Computed values

DFT (r2SCAN) predicts that orthorhombic CoP2 (cobalt diphosphide) in No. 58 has a plasma frequency of 3.35 eV, a rms Fermi velocity of 4.44 ×10⁵ m/s, a resistivity times mean free path of 19.8 ×10⁻¹⁶ Ω m², a lowest plasma frequency of 2.38 eV, a highest plasma frequency of 4.56 eV and a resistivity times mean free path along best axis of 10.6 ×10⁻¹⁶ Ω m².
r2SCAN+rVV10 gives monoclinic ordered Cs1.5Li0.5US3 in No. 12 a plasma frequency of 0.38 eV, a rms Fermi velocity of 1.12 ×10⁵ m/s, a resistivity times mean free path of 407 ×10⁻¹⁶ Ω m², a lowest plasma frequency of 0.07 eV, a highest plasma frequency of 0.55 eV and a resistivity times mean free path along best axis of 200 ×10⁻¹⁶ Ω m².